First-principles data

compound, system, functional, remark, result
H-covered Ge(110), "reaction Si2H6(g) + H* → Si2H5* + H2(g) (exchange with a surface group; the molecule's Si atom gives one of its own H atoms to the leaving group, and takes the surface's) at a surface Ge atom, 1.36 nm² cell", transition-state theory on rev-vdW-DF2//r2SCAN+rVV10, not checked against measurements, "base-10 logarithm of the per-site rate (s⁻¹, per free site) of barrier crossing from the gas at 1 Torr and 300 °C -12.0; base-10 logarithm of the per-site rate (s⁻¹, per free site) of barrier crossing from the gas at 1 Torr and 400 °C -9.6; base-10 logarithm of the per-site rate (s⁻¹, per free site) of barrier crossing from the gas at 1 Torr and 500 °C -7.8; log₁₀ of the first-order rate constant for reaction from the adsorbed state, in s⁻¹, at 300 °C -3.8; log₁₀ of the first-order rate constant for reaction from the adsorbed state, in s⁻¹, at 400 °C -1.3; log₁₀ of the first-order rate constant for reaction from the adsorbed state, in s⁻¹, at 500 °C 0.6"
"alpha-cristobalite SiO2 (101) surface, single silanol coverage 4.9 /nm²", "reaction O-Hf(C5H5)(NMe2)2* + MeOH → O-Hf(C5H5)(NMe2)(OMe)* + HNMe2 (co-reactant's ligand exchange; following O-H* + HfCp(NMe2)3 → O-Hf(C5H5)(NMe2)2* + HNMe2; the grafted Hf is bonded to one O of the surface), 1.63 nm² cell", transition-state theory on rev-vdW-DF2//r2SCAN+rVV10, r2SCAN+rVV10 missed its lab check on barriers; a higher saddle may lie on the way; a lower path may exist, "base-10 logarithm of the per-site rate (s⁻¹, per free site) of barrier crossing from the gas at 1 Torr and 100 °C 4.7; base-10 logarithm of the per-site rate (s⁻¹, per free site) of barrier crossing from the gas at 1 Torr and 200 °C 4.0; base-10 logarithm of the per-site rate (s⁻¹, per free site) of barrier crossing from the gas at 1 Torr and 300 °C 3.5; base-10 logarithm of the per-site rate (s⁻¹, per free site) of barrier crossing from the gas at 1 Torr and 400 °C 3.2; log₁₀ of the first-order rate constant for reaction from the adsorbed state, in s⁻¹, at 100 °C 6.9; log₁₀ of the first-order rate constant for reaction from the adsorbed state, in s⁻¹, at 200 °C 8.2"
"Si0.5Ge0.5(100)-(2×1), with one Cl on each dimer atom", "etch step H(g) → H (on the site's neighbour Si), with the surface's Si-Si parted (the first reaction of H• near the Ge-Si back bond of (*Ge)(*Si)(*SiCl)GeCl), near the site: one Si that starts bonded to Si at 2.35, Si at 2.37, Si at 2.38 and Ge at 2.41 Å, 1.22 nm² cell", transition-state theory on HSE06-D3(BJ)//r2SCAN+rVV10 with a ωB97M-V cluster correction, r2SCAN+rVV10 missed its lab check on barriers; another bond may react more easily; one random arrangement of the alloy; semilocal DFT tends to lower or remove radicals' barriers; the saddle may be that of another motion, "log10 reaction rate (s⁻¹ per free site, from gas, 1 Torr, 25 °C) 3.7; log10 reaction rate (s⁻¹ per free site, from gas, 1 Torr, 250 °C) 4.4; log10 reaction rate (s⁻¹ per free site, from gas, 1 Torr, 600 °C) 4.8"
bare bixbyite-type In2O3(111), "ligand transfer O* + CF4 → O-CF3* + F*, which hands F to a top In atom (originally bonded to 5 O), 1.78 nm² cell", transition-state theory on HSE06-D3(BJ)//r2SCAN+rVV10, not checked against measurements; the ligand ends on another atom, log10 of the rate per empty site in s⁻¹ for gas-phase reactant at 1 Torr crossing the barrier at 150 °C -28.4; log10 of the rate per empty site in s⁻¹ for gas-phase reactant at 1 Torr crossing the barrier at 250 °C -22.5; log10 of the rate per empty site in s⁻¹ for gas-phase reactant at 1 Torr crossing the barrier at 350 °C -18.5; log10 of the first-order rate constant in s⁻¹ for reaction of the adsorbed reactant at 150 °C -21.0; log10 of the first-order rate constant in s⁻¹ for reaction of the adsorbed reactant at 250 °C -14.7; log10 of the first-order rate constant in s⁻¹ for reaction of the adsorbed reactant at 350 °C -10.5
β-Si3N4(0001) with a mixed termination of 6.0 NH and 6.0 F per nm², "etch step (*N)2SiF2 + H2O(g) → (*N)SiF2(OH) + *NH (H2O breaking the Si-N back bond; once the site has reacted with 1 HF; the site also has a dative bond to *NH2), 1.50 nm² cell", transition-state theory on rev-vdW-DF2//r2SCAN+rVV10, r2SCAN+rVV10 missed its lab check on barriers; a higher saddle may lie on the way; a lower path may exist, "log10 reaction rate (s⁻¹ per free site, from gas, 1 Torr, 25 °C) -11.5; log10 reaction rate (s⁻¹ per free site, from gas, 1 Torr, 250 °C) -6.0; log10 reaction rate (s⁻¹ per free site, from gas, 1 Torr, 600 °C) -3.1; base-10 logarithm of the first-order rate constant in s⁻¹ for reaction of the adsorbed reactant at 25 °C -7.2; base-10 logarithm of the first-order rate constant in s⁻¹ for reaction of the adsorbed reactant at 250 °C 0.4; base-10 logarithm of the first-order rate constant in s⁻¹ for reaction of the adsorbed reactant at 600 °C 4.3"
"Si(111), with one F on each top Si atom", "etch step (*Si)3Si• + PF5(g) → (*Si)3SiF + PF4(g) (the dangling bond taking F from PF5), 1.15 nm² cell", transition-state theory on RPBE//r2SCAN+rVV10, r2SCAN+rVV10 missed its lab check on barriers; a structure isn't fully relaxed; semilocal DFT tends to lower or remove radicals' barriers, log10 of the rate per empty site in s⁻¹ for gas-phase reactant at 1 Torr crossing the barrier at 25 °C -21.4; log10 of the rate per empty site in s⁻¹ for gas-phase reactant at 1 Torr crossing the barrier at 250 °C -11.6; log10 of the rate per empty site in s⁻¹ for gas-phase reactant at 1 Torr crossing the barrier at 600 °C -6.1
m-ZrO2(-111) fluorinated to 18.0 F per nm², "ligand transfer F* + SiHCl(CH3)2 → H* + SiFCl(CH3)2, which hands H to a top Zr atom (originally bonded to 5 F and 3 O), 1.33 nm² cell", transition-state theory on r2SCAN+rVV10, "this method missed its lab check on barriers; the products lie above the transition state; the starting site has a lower form; the surface is metastable, as it has a lower form", log10 of the rate per empty site in s⁻¹ for gas-phase reactant at 1 Torr crossing the barrier at 150 °C -6.6; log10 of the rate per empty site in s⁻¹ for gas-phase reactant at 1 Torr crossing the barrier at 250 °C -5.5; log10 of the rate per empty site in s⁻¹ for gas-phase reactant at 1 Torr crossing the barrier at 350 °C -4.7; log10 of the first-order rate constant in s⁻¹ for reaction of the adsorbed reactant at 150 °C -1.2; log10 of the first-order rate constant in s⁻¹ for reaction of the adsorbed reactant at 250 °C 1.2; log10 of the first-order rate constant in s⁻¹ for reaction of the adsorbed reactant at 350 °C 2.8
H-covered 4H-SiC(11-20), "reaction NH3(g) + H* → NH2* + H2(g) (exchange with a surface group; the two bonds swap partners) at a surface Si atom, 1.07 nm² cell", transition-state theory on rev-vdW-DF2//r2SCAN+rVV10, not checked against measurements, "log10 reaction rate (s⁻¹ per free site, from the gas, 1 Torr, 1100 °C) -4.4; log10 reaction rate (s⁻¹ per free site, from the gas, 1 Torr, 1350 °C) -3.1; log10 reaction rate (s⁻¹ per free site, from the gas, 1 Torr, 1600 °C) -2.2"
unmodified α-Al2O3(0001) surface, "etch step SF6(g) → 3 F (each on 1 Al) + SF3 (near the surface, with no covalent bond to it), where the SF3 is held as a cation (SF6 breaking its S-F bond), 1.37 nm² cell", transition-state theory on RPBE//r2SCAN+rVV10, not checked against measurements; a spin crossing wasn't calculated; the saddle may be that of another motion, log10 of the rate per empty site in s⁻¹ for gas-phase reactant at 1 Torr crossing the barrier at 25 °C -1.5; log10 of the rate per empty site in s⁻¹ for gas-phase reactant at 1 Torr crossing the barrier at 250 °C 0.9; log10 of the rate per empty site in s⁻¹ for gas-phase reactant at 1 Torr crossing the barrier at 600 °C 2.4
otherwise H-covered Ge(001) with a (2×1) reconstruction, "reaction SbH3(g) → SbH2* + H* (dissociative adsorption; SbH2 goes to the Sn atom and H to the Ge atom) at the two atoms of one dimer (bare Ge and bare Sn), 2.56 nm² cell", transition-state theory on rev-vdW-DF2//r2SCAN+rVV10, r2SCAN+rVV10 missed its lab check on barriers; one fragment hasn't reached its own site, "base-10 logarithm of the per-site rate (s⁻¹, per free site) of barrier crossing from the gas at 1 Torr and 300 °C 3.6; base-10 logarithm of the per-site rate (s⁻¹, per free site) of barrier crossing from the gas at 1 Torr and 400 °C 3.4; base-10 logarithm of the per-site rate (s⁻¹, per free site) of barrier crossing from the gas at 1 Torr and 500 °C 3.3; log₁₀ of the first-order rate constant for reaction from the adsorbed state, in s⁻¹, at 300 °C 8.9; log₁₀ of the first-order rate constant for reaction from the adsorbed state, in s⁻¹, at 400 °C 9.4; log₁₀ of the first-order rate constant for reaction from the adsorbed state, in s⁻¹, at 500 °C 9.8"
"hydroxylated rutile SnO2(110), with 4.7 terminal OH and 4.7 bridging OH per nm²", "reaction O-H* + TiCl4 → O-TiCl3* + HCl (first ligand exchange), 1.29 nm² cell", transition-state theory on RPBE//r2SCAN+rVV10, r2SCAN+rVV10 missed its lab check on barriers; sensitive to the slab's thickness; the saddle may be that of another motion, "base-10 logarithm of the per-site rate (s⁻¹, per free site) of barrier crossing from the gas at 1 Torr and 100 °C -8.4; base-10 logarithm of the per-site rate (s⁻¹, per free site) of barrier crossing from the gas at 1 Torr and 200 °C -6.1; base-10 logarithm of the per-site rate (s⁻¹, per free site) of barrier crossing from the gas at 1 Torr and 300 °C -4.6; base-10 logarithm of the per-site rate (s⁻¹, per free site) of barrier crossing from the gas at 1 Torr and 400 °C -3.5"
otherwise H-covered diamond(110), "reaction C2H2(g) → C2H2* (addition to dangling bonds; one C atom bonds to the bare site) at a bare C atom, a neighbouring C bears H, 1.07 nm² cell", transition-state theory on rev-vdW-DF2//r2SCAN+rVV10, r2SCAN+rVV10 missed its lab check on barriers, "log10 reaction rate (s⁻¹ per free site, from the gas, 1 Torr, 700 °C) 1.6; log10 reaction rate (s⁻¹ per free site, from the gas, 1 Torr, 900 °C) 1.9; log10 reaction rate (s⁻¹ per free site, from the gas, 1 Torr, 1100 °C) 2.1"
clean GaAs(001)-c(4×4)β, "reaction GeH4(g) → GeH3* + H* (dissociative adsorption) at the two atoms of one dimer (bare As and bare As), the dimer is the middle one of its block, 1.28 nm² cell", transition-state theory on rev-vdW-DF2//r2SCAN+rVV10, r2SCAN+rVV10 missed its lab check on barriers, "base-10 logarithm of the per-site rate (s⁻¹, per free site) of barrier crossing from the gas at 1 Torr and 400 °C -7.2; base-10 logarithm of the per-site rate (s⁻¹, per free site) of barrier crossing from the gas at 1 Torr and 550 °C -5.3; base-10 logarithm of the per-site rate (s⁻¹, per free site) of barrier crossing from the gas at 1 Torr and 700 °C -3.9; log₁₀ of the first-order rate constant for reaction from the adsorbed state, in s⁻¹, at 400 °C 0.5"
adsorbate-free rutile-type TiO2(110), "ligand transfer O* + COCl2 → O-COCl* + Cl*, which hands Cl to a top Ti atom (originally bonded to 5 O), 1.15 nm² cell", transition-state theory on ωB97M-V//r2SCAN+rVV10, not checked against measurements; sensitive to the slab's thickness, log10 of the rate per empty site in s⁻¹ for gas-phase reactant at 1 Torr crossing the barrier at 150 °C 2.0; log10 of the rate per empty site in s⁻¹ for gas-phase reactant at 1 Torr crossing the barrier at 250 °C 1.7; log10 of the rate per empty site in s⁻¹ for gas-phase reactant at 1 Torr crossing the barrier at 350 °C 1.5; log10 of the first-order rate constant in s⁻¹ for reaction of the adsorbed reactant at 150 °C 3.6; log10 of the first-order rate constant in s⁻¹ for reaction of the adsorbed reactant at 250 °C 5.2; log10 of the first-order rate constant in s⁻¹ for reaction of the adsorbed reactant at 350 °C 6.3